A vacancy of Si next to interstitial H in α-quartz SiO2 (P3221) (charge +1, C1 symmetry, local vibrational mode: the 2nd highest of 3 found about its light atoms, mainly a stretch of O-O) was studied in r2SCAN (remark: further local modes may be missing; may depend on the cell's size and k-points), where its share of the mode's kinetic energy (on the defect's O) equals 0.50, its share of the mode's kinetic energy (on an O 1.21 Å from the defect's O) equals 0.50 and its angle of the motion from the c axis (for the defect's O) equals 59 degrees.
C_i–N_i in c-Si (charge -1, Cs symmetry, local vibrational mode: the 3rd highest of 6) was studied in r2SCAN, where its share of the mode's kinetic energy (on the defect's C) equals 0.70, its share of the mode's kinetic energy (on a Si 1.77 Å from the defect's N) equals 0.19, its share of the mode's kinetic energy (on a Si 1.74 Å from the defect's N) equals 0.09 and its angle of the motion from a ⟨100⟩ direction (for the defect's C) equals 21 degrees.
Within r2SCAN, C_i–N_i in 4H-SiC (4H polytype, charge -1, C1 symmetry, local vibrational mode: the 2nd highest of 7, shared by the defect's N and C) is found to have a share of the mode's kinetic energy (on the defect's C) of 0.40, a share of the mode's kinetic energy (on the defect's N) of 0.25, a share of the mode's kinetic energy (on a C 1.45 Å from the defect's N) of 0.15, a share of the mode's kinetic energy (on a C 1.51 Å from the defect's C) of 0.13, a share of the mode's kinetic energy (on a Si 1.71 Å from the defect's N) of 0.03 and a share of the mode's kinetic energy (on a Si 1.65 Å from the defect's N) of 0.02.
Within r2SCAN, V_Hf–H_i in orthorhombic HfO2 (Pca21) (charge -3, C1 symmetry, local vibrational mode: the highest of 2, mainly a stretch of O-H) is found to have a share of the mode's kinetic energy (on the defect's H) of 0.94 and a share of the mode's kinetic energy (on an O 0.97 Å from the defect's H) of 0.06.
O on N's site next to O on N's site in β-Si3N4 (P63/m) (charge 0, C1 symmetry, local vibrational mode: the only one, an asymmetric Si-O-Si stretch) was studied in r2SCAN (remark: the structure may be metastable in r2SCAN; may lie within the host's longitudinal optical band), where its share of the mode's kinetic energy (on the defect's O with the shorter distance to its nearest Si) equals 0.61, its share of the mode's kinetic energy (on a Si 1.61 Å from the defect's O) equals 0.10, its share of the mode's kinetic energy (on a nearby N) equals 0.08, its share of the mode's kinetic energy (on a Si 1.62 Å from the defect's O) equals 0.04 and its angle of the motion from the c axis (for the defect's O with the shorter distance to its nearest Si) equals 84 degrees.